- indium zinc oxide (amorphous, 1 In per 2 Zn), O atom (bonded to 2 In and 2 Zn; 3.07 Å from the defect) at an O vacancy holding one H (charge -1; as H on metal; the missing O was bonded to 2 In and 2 Zn; nearest metals Zn at 1.9 Å, Zn at 2.0 Å, In at 2.2 Å, In at 2.4 Å and Zn at 3.3 Å): HSE06 on r2SCAN geometries (remark: such values missed their lab check; a learned potential made the glass; it may ionize in a larger cell; metals trap two of the electrons, and in HSE06 such forms are almost never as stable as charge +1) quadrupole coupling C_Q of ¹⁷O 2.02 MHz
- a-InGaZnO4 at a low density of 5.24 g/cm³, O atom (bonded to 2 In and 2 Zn at 1.95 to 2.24 Å), undefected host, quenched structure no. 6: LAK on r2SCAN geometries (remark: such values missed their lab check; a learned potential made the glass) quadrupole coupling C_Q of ¹⁷O 1.61 MHz
- amorphous InGaZnO_x (In/Ga/Zn molar ratio 2/1/1), O atom (bonded to 3 In and 1 Ga at 1.86 to 2.44 Å), undefected host, quenched structure no. 3: r2SCAN with semicore states (remark: such values missed their lab check; a learned potential made the glass) quadrupole coupling C_Q of ¹⁷O -2.17 MHz
- amorphous form of Ga2O3, O atom (bonded to 3 Ga; 3.29 Å from the defect) at an O vacancy (charge +2; the missing O was bonded to 3 Ga; nearest metals Ga at 2.3 Å, Ga at 2.4 Å, Ga at 2.7 Å, Ga at 3.0 Å and Ga at 3.3 Å): LAK on r2SCAN geometries (remark: such values missed their lab check; a learned potential made the glass) quadrupole coupling C_Q of ¹⁷O 6.01 MHz
- amorphous In-Zn oxide (In:Zn = 1:3), O atom (bonded to 1 In and 2 Zn; 2.90 Å from the defect) at an O vacancy holding one H (charge +1; as H on metal; the missing O was bonded to 1 In and 3 Zn; nearest metals Zn at 2.0 Å, Zn at 2.0 Å, In at 2.4 Å, Zn at 2.4 Å and Zn at 3.2 Å): LAK on r2SCAN geometries (remark: such values missed their lab check; a learned potential made the glass) quadrupole coupling C_Q of ¹⁷O 3.60 MHz
- amorphous In-Ga oxide (In:Ga = 1:5), O atom (neighbours Ga at 1.85 Å (which has 4 O), Ga at 1.94 Å (6 O), Ga at 1.96 Å (5 O); 3.19 Å from the defect) at an O vacancy holding one H (charge +1; as H on metal; the missing O was bonded to 1 In and 3 Ga; nearest metals Ga at 2.0 Å, In at 2.3 Å, Ga at 2.4 Å, Ga at 2.9 Å and In at 3.6 Å): LAK on r2SCAN geometries (remark: such values missed their lab check; a learned potential made the glass; the sign means little, as η is near 1) quadrupole coupling C_Q of ¹⁷O 4.14 MHz, field-gradient asymmetry η 0.95
- amorphous In-Ga-Zn oxide (In:Ga:Zn = 1:2:1), O atom (bonded to 4 Zn; to 3 Zn without the defect; 2.32 Å from the defect) at an O vacancy holding two H (charge 0; as two H on metals; the missing O was bonded to 1 In, 2 Ga and 1 Zn; nearest metals Zn at 1.9 Å, Ga at 2.0 Å, In at 2.2 Å, Ga at 3.0 Å and Ga at 3.2 Å): r2SCAN meta-GGA (remark: such values missed their lab check; a learned potential made the glass; includes a lasting rearrangement of the glass) quadrupole coupling C_Q of ¹⁷O 2.10 MHz, field-gradient asymmetry η 0.29
- amorphous Ga-Zn oxide (Ga:Zn = 5:1), O atom (bonded to 3 Ga; 2.86 Å from the defect) (the lower in coupling of 2 such) at interstitial H (charge +1; as a hydroxyl; nearest metals Ga at 2.4 Å, Ga at 2.6 Å, Ga at 2.6 Å, Ga at 2.8 Å and Ga at 3.4 Å): r2SCAN meta-GGA (remark: such values missed their lab check; a learned potential made the glass; includes a lasting rearrangement of the glass) quadrupole coupling C_Q of ¹⁷O 4.45 MHz, field-gradient asymmetry η 0.79
- indium zinc oxide (amorphous, 5 In per 1 Zn), O atom (bonded to 4 In; to 5 In without the defect; 3.59 Å from the defect) at an O vacancy (charge +2; the missing O was bonded to 3 In and 1 Zn; nearest metals Zn at 2.5 Å, In at 2.6 Å, In at 2.7 Å, In at 2.7 Å and In at 3.0 Å): LAK on r2SCAN geometries (remark: such values missed their lab check; a learned potential made the glass) quadrupole coupling C_Q of ¹⁷O -1.78 MHz
- amorphous InGaZnO_x (In/Ga/Zn molar ratio 10/1/1), O atom (bonded to 4 In; to 3 In without the defect; 2.70 Å from the defect) at interstitial H (charge -1; as H on metal; nearest metals In at 1.8 Å, In at 2.7 Å, In at 2.7 Å, In at 3.1 Å and In at 3.1 Å): r2SCAN meta-GGA (remark: such values missed their lab check; a learned potential made the glass; usually not the lowest form at this charge) quadrupole coupling C_Q of ¹⁷O -3.25 MHz, field-gradient asymmetry η 0.42
- amorphous In-Ga-Zn oxide (In:Ga:Zn = 3:1:2), O atom (bonded to 1 In and 2 Zn at 1.92 to 2.12 Å), defect-free, quenched sample 3: r2SCAN meta-GGA (remark: such values missed their lab check; a learned potential made the glass) quadrupole coupling C_Q of ¹⁷O 2.61 MHz, field-gradient asymmetry η 0.46
- amorphous In-Ga oxide (In:Ga = 3:1), O atom (bonded to 4 In; 3.46 Å from the defect) at interstitial H (charge +1; as a hydroxyl; nearest metals In at 2.6 Å, In at 2.6 Å, Ga at 2.8 Å, In at 2.8 Å and In at 3.2 Å): r2SCAN meta-GGA (remark: such values missed their lab check; a learned potential made the glass; includes a lasting rearrangement of the glass) quadrupole coupling C_Q of ¹⁷O 1.91 MHz, field-gradient asymmetry η 0.24
- amorphous In-Ga-Zn oxide (In:Ga:Zn = 1:3:6), O atom (bonded to 1 Ga and 2 Zn; 2.89 Å from the defect) at an O vacancy holding one H (charge -1; as H on metal; the missing O was bonded to 1 Ga and 3 Zn; nearest metals Ga at 1.8 Å, Zn at 1.9 Å, Zn at 2.2 Å, Zn at 2.6 Å and Zn at 3.3 Å): LAK on r2SCAN geometries (remark: such values missed their lab check; a learned potential made the glass; metals trap two of the electrons, and in HSE06 such forms are almost never as stable as charge +1) quadrupole coupling C_Q of ¹⁷O 5.29 MHz
- amorphous In-Ga-Zn oxide (In:Ga:Zn = 1:1:2), O atom (bonded to 2 Ga and 1 Zn at 1.84 to 1.97 Å), defect-free, quenched sample 6: r2SCAN meta-GGA (remark: such values missed their lab check; a learned potential made the glass) quadrupole coupling C_Q of ¹⁷O 5.68 MHz, field-gradient asymmetry η 0.33
- amorphous InGaZnO_x (In/Ga/Zn molar ratio 2/1/2), O atom (neighbours Ga at 1.85 Å (which has 4 O), Ga at 1.93 Å (5 O), In at 2.23 Å (5 O); 2.57 Å from the defect) at an O vacancy (charge 0; the missing O was bonded to 1 In, 1 Ga and 1 Zn; nearest metals Zn at 1.7 Å, In at 1.8 Å, Ga at 2.4 Å, Zn at 2.9 Å and In at 3.2 Å): LAK on r2SCAN geometries (remark: such values missed their lab check; a learned potential made the glass) quadrupole coupling C_Q of ¹⁷O 4.62 MHz, field-gradient asymmetry η 0.51
- amorphous InGaZnO_x (In/Ga/Zn molar ratio 4/2/3), O atom (bonded to 1 In and 2 Zn at 1.90 to 1.98 Å), undefected host, quenched structure no. 2: r2SCAN with semicore states (remark: such values missed their lab check; a learned potential made the glass) quadrupole coupling C_Q of ¹⁷O 4.95 MHz